rhombohedral InCdSbTe (space group #160), C_{Sb} by hybrid DFT (HSE06) → transition level above valence band (0/-1) 0.03 eV, transition level below conduction band (0/-1) 0.78 eV
tetragonal ZnAg2SiTe4 (space group #82), H_{i} by r2SCAN+rVV10 with HSE06 band edges → transition level above valence band (+1/-1) 0.53 eV, transition level below conduction band (+1/-1) 1.03 eV
orthorhombic hafnium oxide (space group #29), Be_{Hf} by DD-RSH-CAM → transition level above valence band (0/-2) 2.23 eV, transition level below conduction band (0/-2) 4.96 eV
high-temperature clinoenstatite (MgSiO3) (space group C2/c), Cl on O's site, site 8f at 0.12 0.25 0.16 by hybrid DFT (HSE06) → transition level above valence band (+1/-1) 5.32 eV, transition level below conduction band (+1/-1) 1.26 eV
orthorhombic HZO (space group #65), V_{O}, 4j, frac. coords. 0 0.19 0.5 by r2SCAN with HSE06 band edges (remark: further charges may be stable) → transition level above valence band (+2/+1) 3.46 eV, transition level below conduction band (+2/+1) 1.83 eV, transition level above valence band (+1/0) 4.09 eV, transition level below conduction band (+1/0) 1.20 eV
tetragonal In5AgSe8 (space group #111), V_{Se}, 4n site at (0.28, 0.28, 0.88) by hybrid DFT (HSE06) → transition level above valence band (+2/0) 0.19 eV, transition level below conduction band (+2/0) 0.99 eV
triclinic ZrHf7O16 (space group #2), Al_{Hf}, lattice site 2i, frac. coords [0.33, 0.09, 0.97] by hybrid DFT (HSE06) → transition level above valence band (0/-1) 0.81 eV, transition level below conduction band (0/-1) 4.77 eV
hexagonal Bi2Si3O9 (space group #176), V_{Si} by hybrid DFT (HSE06) → transition level above valence band (0/-2) 1.95 eV, transition level below conduction band (0/-2) 3.14 eV, transition level above valence band (-2/-4) 3.03 eV, transition level below conduction band (-2/-4) 2.06 eV
orthorhombic magnesium sulfate (space group #63), Cu_{Mg} by hybrid DFT (HSE06) → transition level above valence band (+1/0) 0.04 eV, transition level below conduction band (+1/0) 7.75 eV, transition level above valence band (0/-1) 3.97 eV, transition level below conduction band (0/-1) 3.82 eV
Y3ScO6 (space group Cmc21), Cl on O's site, site 8b at 0.16 0.01 0.27 by r2SCAN with HSE06 band edges (remark: further charges may be stable) → transition level above valence band (+1/0) 4.61 eV, transition level below conduction band (+1/0) 0.78 eV
V2O3(SeO3)2 (space group P21/c), V vacancy, site 4e at 0.39 0.13 0.63 by hybrid DFT (HSE06) → transition level above valence band (+3/+2) 0.27 eV, transition level below conduction band (+3/+2) 3.03 eV, transition level above valence band (+2/+1) 1.43 eV, transition level below conduction band (+2/+1) 1.87 eV, transition level above valence band (+1/-1) 1.96 eV, transition level below conduction band (+1/-1) 1.34 eV
orthorhombic TiLa2O5, La_{i} by hybrid DFT (HSE06) (remark: further charges may be stable) → transition level above valence band (+3/+1) 3.90 eV, transition level below conduction band (+3/+1) 1.23 eV
hexagonal MoW2Se2S4 (space group #187), Mn_{W} by r2SCAN+rVV10 with HSE06 band edges → transition level above valence band (+1/0) 0.11 eV, transition level below conduction band (+1/0) 1.36 eV, transition level above valence band (0/-1) 0.92 eV, transition level below conduction band (0/-1) 0.55 eV
10H-zinc sulfide, P_{S}, Wyckoff site 2b, x = 1/3, y = 2/3, z = 0.88 by hybrid DFT (HSE06) → transition level above valence band (+1/0) 0.53 eV, transition level below conduction band (+1/0) 2.86 eV, transition level above valence band (0/-1) 0.94 eV, transition level below conduction band (0/-1) 2.44 eV [experiment: ZnS (phase not stated): defect level above the valence band 550 meV, or 0.55 eV (for P, acceptor)]
monoclinic HgCu2SiSe3S (space group #8), Mg_{Cu} by hybrid DFT (HSE06) → transition level above valence band (+1/0) 1.08 eV, transition level below conduction band (+1/0) 0.00 eV
cubic scandium oxide, Mg_{Sc}-V_{O} associate by hybrid DFT (HSE06) (remark: at or just beyond a band edge in HSE06) → transition level above valence band (-1/-2) 5.72 eV, transition level below conduction band (-1/-2) -0.03 eV